First-principles data

compound, case, method, remark, quadrupole coupling C_Q of ¹¹⁵In [MHz], field-gradient asymmetry η
amorphous InGaZnO4 (cooled at 270 K/ps), "In atom (bonded to 4 O and 1 H; to 5 O without the defect; 2.23 Å from the defect) at an O vacancy holding one H (charge +1; as H on metal; the missing O was bonded to 2 In, 1 Ga and 1 Zn; nearest metals Ga at 1.8 Å, In at 2.2 Å, In at 2.3 Å, Zn at 2.4 Å and In at 3.6 Å)", r2SCAN, "such values missed their lab check, which had only other elements; a learned potential made the glass; the sign means little, as η is near 1", -122, 0.97